GGA-PBEsol run on Ga2Li2STe3 in #5 finished: calculated smallest direct gap = 1.855 eV
HSE06+BSE run on ZrGeO4 in I41/amd, +1% biaxial strain in the (001) plane, other dimensions held finished: RI at 589 nm (incl. excitons) = 2.108
r2SCAN+D3(BJ) run on cinnabar (HgS), +3% (0001) biaxial strain, out-of-plane dimension fixed (remark: doubtful: two programs disagree under rev-vdW-DF2) finished: calculated smallest direct gap = 1.950 eV [expt.: unstrained HgS (cinnabar (alpha), P3121): band gap 2.1 eV (direct)]
DFT-LDA run on ordered In0.5Al1.5Ru in #123 finished: near-Fermi-level density of states (DOS, window half-width ≈ 0.2 eV) = 0.284 states/eV per atom